DFT results

## ErAgP2Se6 in P-31c
r2SCAN+rVV10 results
mean Ag Bader volume: 20.2 Å3
mean Er Bader volume: 15.6 Å3
mean P Bader volume: 14.8 Å3
mean Se Bader volume: 31.0 Å3

## C₅H₅AgO₄ in #4
r2SCAN+rVV10 results
mean Ag Bader volume: 20.3 Å3
mean H Bader volume: 6.1 Å3
mean C Bader volume: 6.7 Å3
mean O Bader volume: 15.5 Å3

## K3NpZr2Te6 in P-1
r2SCAN+rVV10 results
mean K Bader volume: 21.9 Å3
mean Np Bader volume: 23.5 Å3
mean Zr Bader volume: 16.8 Å3
mean Te Bader volume: 45.5 Å3

## V(OH)Cl in #160
r2SCAN+U+rVV10 results
mean V Bader volume: 10.8 Å3
mean O Bader volume: 15.1 Å3
mean H Bader volume: 2.3 Å3
mean Cl Bader volume: 24.0 Å3

## Zr₄AgZn₅ in #123
r²SCAN results
mean Zr Bader volume: 16.9 Å3
mean Ag Bader volume: 18.8 Å3
mean Zn Bader volume: 18.3 Å3

## MgAuZn₂ in #119
r²SCAN results
mean Mg Bader volume: 5.6 Å3
mean Au Bader volume: 26.1 Å3
mean Zn Bader volume: 15.9 Å3

## BaPdPt2Si2 in P-3m1
r²SCAN results
mean Ba Bader volume: 26.7 Å3
mean Pd Bader volume: 15.3 Å3
mean Pt Bader volume: 24.8 Å3
mean Si Bader volume: 13.3 Å3

## Ti₂PS₂ in #166
r2SCAN+rVV10 results
mean Ti Bader volume: 9.1 Å3
mean P Bader volume: 20.9 Å3
mean S Bader volume: 24.8 Å3

## InRh₃Te₅ in #10
r²SCAN results
mean In Bader volume: 21.6 Å3
mean Rh Bader volume: 18.8 Å3
mean Te Bader volume: 26.7 Å3

## P4S6 in P21/m
r2SCAN+rVV10 results
mean P Bader volume: 15.2 Å3
mean S Bader volume: 29.1 Å3

## La₂Pd₁₂As₇ in #147
r²SCAN results
mean La Bader volume: 21.2 Å3
mean Pd Bader volume: 17.0 Å3
mean As Bader volume: 16.9 Å3

## C₂₄H₁₆Cl₂Cu₂N₂O₂ in #2
r2SCAN+rVV10 results
mean N Bader volume: 12.6 Å3
mean H Bader volume: 6.3 Å3
mean Cu Bader volume: 13.8 Å3
mean C Bader volume: 10.1 Å3
mean O Bader volume: 14.1 Å3
mean Cl Bader volume: 27.0 Å3